Simulation summary

Within r2SCAN+rVV10, a surface O atom (bonded to 2 Hf, and to B of the adsorbate; level with the adsorbate-free surface's top heavy atom) beside intact adsorbed BF3 on clean ($\bar{1}$11) face of HfO$_{2}$ in the monoclinic phase (coverage 0.76 per nm²) is found to have a shortest bond length O-Hf of 2.07 Å, a longest bond length O-Hf of 2.18 Å and a bond length O-B (to the adsorbate) of 1.41 Å.
The band of the bend of CH bonded to two C and O (mixed with the umbrella of CH3 bonded to C; 2 modes per cell) at the reacting site after the step O-SiMe3* + AlMe2(OiPr) → O-AlMe(OiPr)* + SiMe4 (earlier: SiMe3(NMe2) binds at O-H and loses NMe2 as HNMe2) on α-cristobalite SiO2(101) with 4.9 single silanols per nm² (1.6 nm² cell) was studied in PBEsol (remark: not checked against measurements; the product may have lower forms; rough, from few k-points), where its infrared intensity (per cell, summed over both in-plane directions) equals 10 km/mol.